Formula, Symmetry, System, Functional, Remark, Result
TaNb4Ru5, P4/m, -, PBEsol, -, density of states within about 0.2 eV of the Fermi level 0.828 states/eV per atom; shear modulus (Hill average) 64.69 GPa; Young's modulus (Hill average) 178.9 GPa; elastic constant C11 336.4 GPa; elastic constant C12 233.0 GPa; elastic constant C13 189.2 GPa
ZrRh2, -, "film, in (100) orientation,, about 11 Å thick, with Pt for the outermost Rh", r2SCAN, -, density of states within about 0.2 eV of the Fermi level 0.722 states/eV per atom
Ti4NiZn, P4/mmm, -, WC, -, density of states within about 0.2 eV of the Fermi level 0.829 states/eV per atom
(100) ScPtPdZn surface, I-4m2, 6.1 Å film, PBEsol, -, density of states within about 0.2 eV of the Fermi level 0.630 states/eV per atom
AlSb, Cm, "(010) surface, 8.0 Å film", r2SCAN, doubtful, density of states within about 0.2 eV of the Fermi level 0.153 states/eV per atom
(001) Sn3Se4 surface, C2/m, 12.4 Å film, PBEsol, -, density of states within about 0.2 eV of the Fermi level 0.294 states/eV per atom
Ru3Co2Ni, P3m1, -, PBEsol, -, density of states within about 0.2 eV of the Fermi level 0.948 states/eV per atom; spin polarisation near the Fermi level -33.02 %; shear modulus (Hill average) 144.7 GPa; Young's modulus (Hill average) 369.5 GPa; elastic constant C11 501.4 GPa; elastic constant C12 185.7 GPa
(110) TiAuZn2 surface, F-43m, 6.6 Å film, r2SCAN, -, density of states within about 0.2 eV of the Fermi level 0.706 states/eV per atom
(110) MgAgBi surface, F-43m, 7.0 Å film, MVS, doubtful, density of states within about 0.2 eV of the Fermi level 0.118 states/eV per atom
(010) ZrTa5C6 surface, Cmmm, 6.7 Å film, r2SCAN, -, density of states within about 0.2 eV of the Fermi level 0.327 states/eV per atom
CrMn2Si, P4/mmm, -, PBEsol, -, density of states within about 0.2 eV of the Fermi level 0.695 states/eV per atom; mean Fermi velocity 2.601 10⁵ m/s; shear modulus (Hill average) 131.4 GPa; Young's modulus (Hill average) 341.1 GPa; elastic constant C11 430.8 GPa; elastic constant C12 195.3 GPa
(001) CmAs surface, Fm-3m, 8.7 Å film, optB86b-vdW+SOC, -, "density of states within about 0.2 eV of the Fermi level 0.158 states/eV per atom; largest spin moment on one atom 6.465 μB; largest orbital moment on one atom, in size 0.111 μB"
(11-20) Ru2RhCoAl4 surface, R3m, 10.4 Å film, PBEsol, -, density of states within about 0.2 eV of the Fermi level 0.711 states/eV per atom
(110) SrCaAuAg surface, F-43m, 10.5 Å film, MS0, doubtful, density of states within about 0.2 eV of the Fermi level 0.754 states/eV per atom
(0001) Ca3WN3 surface, P63/m, 12.5 Å film, HSE06, -, density of states within about 0.2 eV of the Fermi level 0.195 states/eV per atom
AuCu, I41/amd, -, r2SCAN, -, density of states within about 0.2 eV of the Fermi level 0.271 states/eV per atom; mean Fermi velocity 11.80 10⁵ m/s
Ta2Mo, P4/nmm, -, r2SCAN, -, density of states within about 0.2 eV of the Fermi level 0.857 states/eV per atom
(311) L12 VIr3 surface, -, 4.6 Å film, r2SCAN, -, density of states within about 0.2 eV of the Fermi level 1.011 states/eV per atom
Zr3Se2, I4/mmm, "(100) surface, 7.3 Å film", PBEsol, -, density of states within about 0.2 eV of the Fermi level 1.161 states/eV per atom
VPd5, Cmmm, -, r2SCAN, -, density of states within about 0.2 eV of the Fermi level 0.974 states/eV per atom; spin polarisation near the Fermi level 48.99 %; largest spin moment on one atom 1.642 μB
Fe4Al3Si, P4/mmm, -, MS0, -, density of states within about 0.2 eV of the Fermi level 0.270 states/eV per atom; spin polarisation near the Fermi level -15.34 %; largest spin moment on one atom 0.925 μB
Pd5Te, C2/m, "(010) surface, 11.9 Å film", PBEsol, -, density of states within about 0.2 eV of the Fermi level 0.652 states/eV per atom
(10-10) Y2Co3Ge surface, P63/mmc, 4.5 Å film, HSE06, -, density of states within about 0.2 eV of the Fermi level 0.367 states/eV per atom; largest spin moment on one atom 1.937 μB
LaRhPdP2, -, "film, in (100) orientation,, about 8 Å thick (on the ordered crystal's own axes), with Y for the outermost La", r2SCAN, -, density of states within about 0.2 eV of the Fermi level 0.554 states/eV per atom